AlCuNaF6 (C2/c) | r2SCAN+U | Cu magnetic moment: 0.82 μ_B